DFT results

* Ca3YAlTi3O12 [P1, triclinic], (-111)-oriented surface: r2SCAN specific surface energy 1.4 J/m2